Calculated properties

Crystal & System & Theory & Remark & Free-surface segregation energy from a substitutional site in bulk Cu (negative if bound) (solute left where the cleavage finds it) [eV] \\
\hline
Zn at the Σ7 (321)[-111] symmetric tilt grain boundary in fcc Cu & one solute atom per 0.96 nm² & r²SCAN & not checked against measurements & -0.23 \\